Simulation summary

| Formula | Symmetry | Case | Method | Remark | Result |
|---|---|---|---|---|---|
| (100) facet of CoSi, Co/Si-terminated, with adsorbed Co atoms | - | 1.17 nm² surface supercell | rev-vdW-DF2 | the surface itself rearranges; lies above a mixture of thinner and denser layers in rev-vdW-DF2 | work function (5.1 per nm²) 4.78 eV; mean Bader charge per adsorbate (5.1 per nm²) -0.13 e; work function (7.7 per nm²) 4.84 eV; mean Bader charge per adsorbate (7.7 per nm²) -0.10 e; work function (10.2 per nm²) 5.02 eV; mean Bader charge per adsorbate (10.2 per nm²) -0.10 e |
| zincblende GaAs | - | arsenic–gallium divacancy, charge +1, spin 1/2, about Cs symmetry, nucleus: Ga with 4 As at 2.45 to 2.47 Å, 2.45 Å from the atom with the most spin | r²SCAN on HSE06 geometries | sensitive to the k-mesh | net spin on the atom (in its Voronoi cell) 0.007 electrons |
| pseudomorphic Cu on Ag(111) | - | - | DFT (PBEsol) | the same calculation in r2SCAN+rVV10 missed its lab check on wetting | energy per atom to add monolayer 1 from the unstrained bulk metal (negative if it wets) 0.54 eV; energy per atom to add monolayer 2 from the unstrained bulk metal 0.21 eV; energy per atom to add monolayer 3 from the unstrained bulk metal 0.21 eV; change in surface energy from the first monolayer, against the bulk metal 1.22 J/m²; binding energy per atom of the first monolayer against free atoms (positive if bound) 3.54 eV; energy per atom to bury the first monolayer under the substrate's top layer -0.27 eV |
| pristine Cu(111) against a methylated amorphous SiO2 model of SiOCH bearing 2.8 Si-CH3 and 1.4 OH groups per nm² | - | initial uptake of bis(cyclopentadienyl)ruthenium after the inhibitor butylphosphonic acid (100 Pa; a layer with a one-molecule gap in each cell wherever it stays, which leaves SiOCH with none), at 10 Pa precursor | transition-state theory on optB88-vdW//r²SCAN+rVV10 (no better than guessing on published processes) | r2SCAN+rVV10 missed its lab check on sticking probabilities; first steps on ideal surfaces, not a film's selectivity; one patch of a glass that a learned potential made; the slab may have a lower form; this approach missed its lab check on selectivity; uptake on Cu(111) is rough; uptake on SiOCH may be too low | log10 of the uptake rate on Cu(111) over that on SiOCH (250 °C) -16.0; log10 of the uptake rate on Cu(111) over that on SiOCH (350 °C) -13.4 |
| symmetrical tilt grain boundary (10-14)[1-210] in hcp titanium | - | - | r2SCAN meta-GGA | not checked against measurements | work of cleaving the perfect crystal on the boundary's planes 4.33 J/m² |
| Sc-doped Σ3 (111)[1-10] symmetric tilt grain boundary in bcc Mo | - | area per solute atom of 0.69 nm² | RPBE | only its sign in r2SCAN was checked against measurements | Rice-Wang change in the work of separation per solute atom (negative if embrittling) (solute at its most stable site on either fracture surface) -0.93 eV |
| a single Cu adatom on one layer of pseudomorphic Ni on Ru(0001) | - | - | transition-state theory on PBEsol | not checked against measurements; the added element's arrangement is assumed; only a scale, as the barrier is under 3 kT | rate per path of hopping in the easiest direction (25 °C) 1.2e+11 s⁻¹; rate per path of hopping in the easiest direction (100 °C) 2.1e+11 s⁻¹; rate per path of hopping in the easiest direction (250 °C) 4.1e+11 s⁻¹; rate per path of hopping in the easiest direction (400 °C) 5.9e+11 s⁻¹ |
| ZrO2:La (12.5 cat%) in the monoclinic P21/c phase with compensating V_O on 3.12% of sites | - | cell and ions relaxed to zero stress, single Zr28La4O62 SQS cell | r²SCAN+rVV10 | - | monoclinic angle 98.3 degrees; volume per cation site 36.39 Å³ |
| zincblende SiGe | F-43m | Cu interstitial, an ordered alloy, charge 0, spin 1/2, about Td symmetry, nucleus: Si with 4 Ge at 2.40 Å, 7.21 Å from the atom with the most spin, mean of 4 alike | HSE06 hybrid DFT | probably depends on the cell's size | net spin on the atom (in its Voronoi cell) 0.003 electrons; net s spin on the atom (in its PAW sphere) 0.001 electrons |
| La2Ir7 | R-3m | r2SCAN structure | LAK + Boltzmann transport with a constant relaxation time | the same calculation in r2SCAN missed its lab check on Hall coefficients for a constant mean free path | ordinary weak-field Hall coefficient at 295 K (negative if electron-like) (field along a) 4.62 ×10⁻¹⁰ m³/C; ordinary weak-field Hall coefficient at 295 K (negative if electron-like) (field along c) 2.48 ×10⁻¹⁰ m³/C; ordinary weak-field Hall coefficient at 295 K (negative if electron-like) (averaged over directions) 3.90 ×10⁻¹⁰ m³/C |
| reaction Ti(N(CH3)2)2Cl2* → Ti(CH3NCH2)(N(CH3)2)Cl2* + H* on N/Ti-terminated TiN(100) | - | - | r²SCAN+rVV10//rev-vdW-DF2 | the same calculation in rev-vdW-DF2 missed its lab check; the barrier may be too low, as DFT didn't follow the whole path | activation barrier from the adsorbed reactant 1.84 eV; energy of the transition state relative to the gas-phase reactant -2.09 eV |
| clean Rh(111) surface | - | Cl atom (bonded to 3 Rh of the surface; one of 3 alike) of reacted PCl3 (split into P (on Rh) and 3 × Cl (on Rh)), coverage 1.01 × 10¹⁴ cm⁻² | PBEsol ΔSCF on r²SCAN+rVV10 geometries | not checked against measurements; other products may be lower | core-level Cl 2p3/2 binding-energy shift (relative to Cl bonded to P in gaseous PCl3, after adding the adsorbate-free surface's work function) -2.44 eV |